Simulation summary

optB88-vdW//r2SCAN+rVV10 run on a-SiO₂ (F coverage: 4.1 nm⁻²), Mo(CO)6 adsorbed, 1.45 nm² cell (remark: not checked against measurements; one patch of a glass that a learned potential made; the slab has a lower form) finished: molecular adsorption energy (negative if bound) = -0.83 eV
rev-vdW-DF2//r2SCAN+rVV10 run on clean (100) surface of TiN, MoF6 adsorbed on a full inhibitor layer of bis(dimethylamino)dimethylsilane (bound by SiMe2(NMe2)2 → SiC4H12N* + C2H6N*; 1.1 per nm²), 1.78 nm² cell (remark: not checked against measurements; its electronic state is in doubt) finished: molecular adsorption energy (negative if bound) = -4.11 eV
HSE06-D3(BJ)//r2SCAN+rVV10 run on amorphous Si3N4 with 4.3 NH2 and 4.3 NH per nm², tetrakis(ethylmethylamido)hafnium adsorbed on a full inhibitor layer of acetic acid (bound by AcOH + NH2* → C2H3O2* + NH3; 4.3 per nm²), less one molecule per cell,, 1.16 nm² cell (remark: not checked against measurements; crowded by its periodic images; one patch of a glass that a learned potential made; the slab has a lower form) finished: molecular adsorption energy (negative if bound) = -1.16 eV
r2SCAN+rVV10 run on clean Ru(0001) surface, HfCl4 adsorbed on a full inhibitor layer of diethyl sulfide (bound by Et2S → C2H5S* + C2H5*; 2.5 per nm²), less one molecule per cell,, 1.57 nm² cell (remark: not checked against measurements) finished: molecular adsorption energy (negative if bound) = -2.92 eV